Simulation summary

Task: estimate the scalar-relativistic MP2 result for an isolated neutral P–As atom pair (lowest-energy electronic solution found, vs. two non-interacting atoms) (remark: not checked against measurements).
Answer: E$_{int}$ at R = 0.2 Å 9358.4 eV, E$_{int}$ at R = 0.25 Å 5830.6 eV, E$_{int}$ at R = 0.3 Å 3775.7 eV, E$_{int}$ at R = 0.35 Å 2553.6 eV, E$_{int}$ at R = 0.4 Å 1802.9 eV and E$_{int}$ at R = 0.45 Å 1322.5 eV

Q: What does scalar-relativistic Hartree-Fock give for an isolated neutral V–I atom pair (lowest-energy electronic solution found, vs. two non-interacting atoms) (remark: not checked against measurements)?
A: The E$_{int}$ at R = 1.3 Å is 55.75 eV, the E$_{int}$ at R = 1.4 Å is 38.60 eV, the E$_{int}$ at R = 1.5 Å is 26.77 eV, the E$_{int}$ at R = 1.6 Å is 18.14 eV, the E$_{int}$ at R = 1.8 Å is 7.564 eV and the E$_{int}$ at R = 2 Å is 2.133 eV.